Computed values

Formula	Symmetry	Functional	Onset of direct absorption at 1 per μm [eV]	Calculated onset above band gap [eV]	Onset of direct absorption at 10 per μm [eV]	Direct absorption at 589 nm [per μm]	Efficiency of an ideal solar cell 0.5 μm thick by direct absorption [%]
orthorhombic LiAcO2	Cmcm	r2SCAN shifted to the HSE06 gap	5.17	1.15	6.33	0.00	0.0
trigonal Na2GePoO6	P-31c	r2SCAN shifted to the HSE06 gap	3.18	0.26	3.54	0.00	3.2
Bi2FeGaO6	P1	r2SCAN+U shifted to the HSE06 gap	3.61	0.35	3.87	0.00	0.8
orthorhombic FrAg2Br3	Cmcm	r2SCAN+rVV10 shifted to the HSE06 gap	3.24	0.07	4.15	0.00	2.6
monoclinic C2H12ClNNa2O8P2	P21/m	r2SCAN+rVV10 shifted to the HSE06 gap	7.11	0.13	8.35	0.00	0.0
orthorhombic RbCuCdF6	Imma	r2SCAN shifted to the HSE06 gap	3.51	0.08	3.99	0.00	1.3
monoclinic C20H15NS	P21	r2SCAN+rVV10 shifted to the HSE06 gap	3.41	0.06	3.41	0.00	1.6
monoclinic InAlCl6	C2	r2SCAN+rVV10 shifted to the HSE06 gap	5.35	0.14	5.52	0.00	0.0
monoclinic BaCu(SeO3)2	C2/c	r2SCAN shifted to the HSE06 gap	4.10	0.03	4.11	0.00	0.0
CsTlAg2Br4	I222	r2SCAN shifted to the HSE06 gap + SOC	3.71	0.65	4.06	0.00	0.6
orthorhombic Ca3Ti2O7	Cmcm	r2SCAN shifted to the HSE06 gap	4.05	0.25	4.58	0.00	0.1
trigonal Tl3PbMn2Cl9	P-3m1	r2SCAN+U+rVV10 shifted to the HSE06 gap	4.43	0.13	4.95	0.00	0.0
monoclinic K2SeCl8	C2/m	r2SCAN+rVV10 shifted to the HSE06 gap	2.87	0.08	2.93	0.00	5.9
Pb4Fe3O8Cl	P4/mmm	r2SCAN+U shifted to the HSE06 gap	3.20	0.29	3.57	0.00	2.8
CsCdAlCl6	P312	r2SCAN+rVV10 shifted to the HSE06 gap	6.07	0.35	6.43	0.00	0.0
orthorhombic TlIn3F10	Pmma	r2SCAN shifted to the HSE06 gap	5.32	0.33	5.75	0.00	0.0